Computed values

With HSE06+D3(BJ), we obtain for Ti2Pt2S3Se5 in Pm (+2.25% uniaxial strain along [001], other dimensions held) (remark: doubtful) a theoretical lowest direct bandgap of 0.242 eV.
With HISS, we obtain for Ba₂LaRuO₆ in R3̄, rhombohedral (ε_[112̄0] = +2%, uniaxial) (remark: not the ground state) a lowest Γ-point phonon frequency excluding acoustic modes (imaginary reported as negative) of 38.08 cm⁻¹.
With r2SCAN meta-GGA, we obtain for PdAuZn in I4mm, tetragonal a mean density of states in a window of roughly ±0.2 eV centred on E_F of 0.289 states/eV per atom, a mean Fermi velocity ⟨v_F⟩ of 9.127 10⁵ m/s, a Drude ħω_p (rms average over x, y and z) of 7.072 eV, a Drude ħω_p (ab-plane component) of 6.769 eV, a c-axis Drude plasma frequency of 7.643 eV and an orientationally averaged ρλ figure of merit of 10.63 10⁻¹⁶ Ω m².
Calculations on ordered Rb₀.₅Na₀.₅ZnSb in P3̄m1, trigonal with DFT (PBEsol) yield a CBM effective mass of 0.06 m_e.
With DFT (PBEsol), we obtain for BeSnPAs in Cc, monoclinic a K_0 of 72 GPa.
Calculations on LaYMn₂Os₂P₄ in C222, orthorhombic with MACE-MPA-0 (machine-learned potential) yield a K_0 of 115 GPa.
Calculations on TaSi in I4₁/amd, tetragonal with mBEEF yield a ΔH_f of -0.10 eV per atom.
Calculations on TeBr3 in Cm (at 1.5 GPa) with HSE06+D3 (remark: without LO-TO splitting) yield a highest phonon wavenumber at q = 0 (without LO–TO splitting) of 240 cm⁻¹.
With r2SCAN+SOC, we obtain for MgSc₂SeSTe₂ in P1, triclinic an average volume per atom of 32.6 Å³/atom.
With MS0, we obtain for HfSn₃O₈ in Pm, monoclinic an average volume per atom of 13.8 Å³/atom.
With r2SCAN meta-GGA, we obtain for BaMoO₄ (barium molybdate(VI)) in I4₁/amd, tetragonal an isotropic shear modulus μ (Hill approximation) of 12.79 GPa, a Hill-averaged Young's modulus of 35.70 GPa, a ΔE (vs. I41/a phase) of 35.33 meV atom⁻¹, a polycrystalline Poisson's ratio ν (Hill average) of 0.396 and a polycrystalline longitudinal sound velocity of 4.146 km/s.
Calculations on half-Heusler ZrIrSb with DFT-LDA yield a lowest Γ-point phonon frequency excluding acoustic modes (imaginary reported as negative) of 176.2 cm⁻¹.
With DFT-LDA, we obtain for CsLi2TeI in I4mm (remark: doubtful) a hole effective mass (harmonic mean over directions) of 0.982 m_e.
With DFT-LDA, we obtain for ordered CdSe₀.₂₅S₀.₅Te₀.₂₅ in Cm, monoclinic (remark: doubtful: it includes the strain energy of another functional's geometry) a ΔH_f of -0.50 eV per atom.
Calculations on Ti₆InSb₂ in P6̄2m, hexagonal with SevenNet-l3i5 (machine-learned potential) (remark: doubtful: it relaxed to a cell whose proportions differ from the given one's by over 8%) yield an elastic constant C44 of 49.99 GPa, a polycrystalline Poisson's ratio ν (Hill average) of 0.420, a polycrystalline longitudinal sound velocity of 4.704 km/s, a shear sound speed (polycrystalline) of 1.747 km/s and an elastic Debye temperature θ_D of 221.8 K.
With B3LYP, we obtain for Si3GeSn2 in I-4m2 (+2% biaxial strain in the (001) plane) a theoretical E_g of 0.88 eV.